DFT results

DFT-HSE06 predicts that HgZn4SeTe4 in Cm, no. 8 (+0.75% biaxial strain in the (001) plane) has a longest distance from Te to its first shell of neighbours of 2.827 Å and a strain normal to the (001) plane of -0.795 %.
DFT (LDA) gives γ-TiCu in P4/nmm (+3% shear strain between [100] and [001]) a density of states within about 0.2 eV of the Fermi level of 0.620 states/eV per atom and a mean Fermi velocity of 3.817 10⁵ m/s.